Simulation summary

Formula  Symmetry  Case  Functional  Result
orthorhombic Pt-Ni compound Pt$_{5}$Ni$_{3}$  Cmmm  no spin  WC  density of states within about 0.4 eV of the Fermi level 1.758 states/eV per atom
hexagonal MgPdO$_{3}$ (magnesium palladium oxide)  P6$_{3}$/mmc  -  MACE-MPA-0 (machine-learned potential)  volume 16.4 Å³ per atom
hexagonal SSe$_{5}$Sn$_{6}$  P$\bar{6}$2m  -  r²SCAN  volume 27.3 Å³ per atom
triclinic As$_{3}$Fe$_{4}$PSe$_{4}$  P$\bar{1}$  P-1 order with 50% unlike pairs  GGA-PBEsol  computed band gap 0.44 eV
monoclinic Y2O3  C2/m  +1.5% biaxial strain in the (010) plane  r²SCAN  mean electron mass 1.11 electron masses
Mg2Sn2P3As  C2  -  GLLB-SC  mean electron mass 0.16 electron masses
Fe4Co3Pt  I4/mmm  -  PBEsol+DMFT  largest lasting moment of a d shell in the paramagnet 2.227 μB; largest instantaneous moment of a d shell 2.584 μB
rhombohedral Ta$_{4}$C$_{3}$ (tantalum carbide)  R$\bar{3}$m  on the lattice of Hf4C3  r²SCAN+rVV10  density of states within about 0.2 eV of the Fermi level 0.269 states/eV per atom